Simulation summary

Q: What does HSE06 give for the (11-20) surface of RbCaCl3 (R3c) (7.5 Å film)?
A: The calculated min. direct gap is 6.147 eV.

Q: What does MS-B86bl give for S(P) (q = 0) in Na2KPO3S (Cm, monoclinic) (32-atom simulation cell)?
A: The calculated gap between the highest occupied and lowest unoccupied levels is 1.181 eV.

Q: What does HSE12s give for the (110) surface of Nb3In (P4/mmm) (12.0 Å film)?
A: The calculated VBM–CBM gap is 0.00 eV.
As measured, bulk Nb3In (Pm-3n) has a band gap of 0 eV (a metal, no gap).

Q: What does r2SCAN give for a neutral Zn-on-Fe antisite (site 2 of 3) in Fe3ZnAl4 (P4/mmm) (32-atom cell) (remark: doubtful)?
A: The largest displacement magnitude among host-lattice atoms is 0.090 angstrom.